Computed values

With rMS-RPBEl, we obtain for Pd2B (space group P63/mmc) an electronic DOS in a window of about ±0.2 eV centered on the Fermi energy of 0.542 states/eV per atom.
With HSE06, we obtain for Mo3In (space group P4/mmm) (on the lattice of Ta3In) an electronic DOS in a window of about ±0.2 eV centered on the Fermi energy of 0.482 states/eV per atom and a ⟨vF⟩ of 5.386 10⁵ m/s.
With vdW-DF, we obtain for lanthanum cobalt oxide (space group R-3c) an electronic DOS in a window of about ±0.2 eV centered on the Fermi energy of 0.477 states/eV per atom.
With r²SCAN, we obtain for CrB-type yttrium monosilicide (-1.5% biaxial strain in the (100) plane) an electronic DOS in a window of about ±0.2 eV centered on the Fermi energy of 0.465 states/eV per atom, a ⟨vF⟩ of 4.834 10⁵ m/s, an E_strained − E_unstrained of 6.010 meV atom⁻¹ and an avg. in-plane stress (+ = tension) of -3.053 GPa.
With LDA, we obtain for ordered FeSn0.5Ge0.5 (space group Fm-3m) (on the lattice of Fe2AlGe) an electronic DOS in a window of about ±0.2 eV centered on the Fermi energy of 0.574 states/eV per atom, a ⟨vF⟩ of 2.029 10⁵ m/s and a maximum local spin moment of 0.000 Bohr magnetons.
With MS-B86bl, we obtain for LuO (space group P63/mmc) an electronic DOS in a window of about ±0.2 eV centered on the Fermi energy of 0.295 states/eV per atom and a ⟨vF⟩ of 4.360 10⁵ m/s.
Calculations on ordered CdSn0.5Si0.5Sb2 (space group I-42m) with r²SCAN+SOC yield an electronic DOS in a window of about ±0.2 eV centered on the Fermi energy of 0.089 states/eV per atom.
With LAK, we obtain for LaB2C2 (space group I4/mcm) an electronic DOS in a window of about ±0.2 eV centered on the Fermi energy of 0.156 states/eV per atom.
With GGA-PBEsol, we obtain for Ag2HgSe3SiTe (space group Cm) (+0.75% biaxial strain in the (001) plane) an electronic DOS in a window of about ±0.2 eV centered on the Fermi energy of 0.067 states/eV per atom, an E_strained − E_unstrained of 0.374 meV atom⁻¹ and an avg. in-plane stress (+ = tension) of 0.301 GPa.
With MN15-L, we obtain for MnP-type tungsten phosphide (+2% uniaxial strain along [100]) an electronic DOS in a window of about ±0.2 eV centered on the Fermi energy of 0.372 states/eV per atom.
Calculations on antiperovskite Mn4N (space group Pm-3m) with r²SCAN yield an electronic DOS in a window of about ±0.2 eV centered on the Fermi energy of 0.848 states/eV per atom, a DOS spin polarization near EF of -63.50 % and a maximum local spin moment of 3.967 Bohr magnetons. Experimentally, Mn4N (Pm-3m) has an ordered moment of 0.9 μB (for Mn, face-centre site).
Calculations on BaVN2 (space group P4/nmm) with GGA-PBEsol yield an electronic DOS in a window of about ±0.2 eV centered on the Fermi energy of 0.677 states/eV per atom.
With r²SCAN+SOC, we obtain for AlZn2Zr (space group P4/mmm) an electronic DOS in a window of about ±0.2 eV centered on the Fermi energy of 0.440 states/eV per atom and a ⟨vF⟩ of 6.180 10⁵ m/s.
Calculations on Y5SbBi4 (space group Immm) with r²SCAN yield an electronic DOS in a window of about ±0.2 eV centered on the Fermi energy of 0.112 states/eV per atom.
Calculations on HfAgNiAl (space group P63mc) (on the lattice of HfPdNiAl) with HSE12s yield an electronic DOS in a window of about ±0.2 eV centered on the Fermi energy of 0.473 states/eV per atom.
With vdW-DF-cx, we obtain for AlNiRuTi (space group P4mm) (on the lattice of TiRuRhAl) an electronic DOS in a window of about ±0.2 eV centered on the Fermi energy of 0.556 states/eV per atom and a ⟨vF⟩ of 3.008 10⁵ m/s.
Calculations on AgCsF5 (space group C2/m) (on the lattice of FrAgF5) with r²SCAN yield an electronic DOS in a window of about ±0.2 eV centered on the Fermi energy of 0.075 states/eV per atom.
With GGA-PBEsol, we obtain for AlAu3 (space group R-3m) an electronic DOS in a window of about ±0.2 eV centered on the Fermi energy of 0.280 states/eV per atom, a Drude plasma energy ħω_p averaged over directions of 5.890 eV, an intraband plasma frequency ωp (E ∥ ab) of 6.106 eV, a Drude ħω_p (c-axis component) of 5.430 eV, a directionally averaged resistivity–mean free path product of 13.87 10⁻¹⁶ Ω m² and a ρλ perpendicular to the c-axis of 12.34 10⁻¹⁶ Ω m².
With HSE06, we obtain for CuGe2La2Pd (space group P-6m2) (+1.6% uniaxial strain along [1-100]) an electronic DOS in a window of about ±0.2 eV centered on the Fermi energy of 0.367 states/eV per atom, an E_strained − E_unstrained of 1.830 meV atom⁻¹ and an applied uniaxial stress (σ > 0 for tension) of 1.694 GPa.
Calculations on AlMoTi2 (space group Fm-3m) with r²SCAN+SOC yield an electronic DOS in a window of about ±0.2 eV centered on the Fermi energy of 0.658 states/eV per atom.
With HISS+SOC, we obtain for AuBi3Co (space group P21/m) an electronic DOS in a window of about ±0.2 eV centered on the Fermi energy of 0.301 states/eV per atom.
With LDA, we obtain for AuCo2Zr2 (space group Immm) an electronic DOS in a window of about ±0.2 eV centered on the Fermi energy of 0.956 states/eV per atom and a maximum local spin moment of 0.000 Bohr magnetons.
Calculations on Ta2FeCoCu4 (space group Cmmm) with r²SCAN yield an electronic DOS in a window of about ±0.2 eV centered on the Fermi energy of 0.439 states/eV per atom.
Calculations on Au2LaSn2 (space group P21/m) with r²SCAN (remark: doubtful) yield an electronic DOS in a window of about ±0.2 eV centered on the Fermi energy of 0.347 states/eV per atom.
Calculations on As4B2In3N (space group R3m) with vdW-DF-cx yield an electronic DOS in a window of about ±0.2 eV centered on the Fermi energy of 0.151 states/eV per atom.
Calculations on ordered Hf0.5Zr0.5MoSi (space group I4mm) with MS0 yield an electronic DOS in a window of about ±0.2 eV centered on the Fermi energy of 0.483 states/eV per atom.
With GGA-PBEsol, we obtain for InBi (space group I4/m) an electronic DOS in a window of about ±0.2 eV centered on the Fermi energy of 0.522 states/eV per atom.
With LDA, we obtain for Mg4ScSr (space group F-43m) an electronic DOS in a window of about ±0.2 eV centered on the Fermi energy of 0.921 states/eV per atom.
With rev-vdW-DF2, we obtain for Ag6In (space group C2/m) (on the lattice of Ag6Al) an electronic DOS in a window of about ±0.2 eV centered on the Fermi energy of 0.275 states/eV per atom.
With r²SCAN+rVV10, we obtain for CoPtSe4 (space group P2/m) (+1.5% uniaxial strain along [010]) an electronic DOS in a window of about ±0.2 eV centered on the Fermi energy of 0.284 states/eV per atom, an E_strained − E_unstrained of 1.874 meV atom⁻¹ and an applied uniaxial stress (σ > 0 for tension) of 2.116 GPa.
With r²SCAN, we obtain for Hg7Sn (space group Fm-3m) an electronic DOS in a window of about ±0.2 eV centered on the Fermi energy of 0.310 states/eV per atom.
With LDA, we obtain for Mo2V5 (space group I4/mmm) an electronic DOS in a window of about ±0.2 eV centered on the Fermi energy of 1.247 states/eV per atom.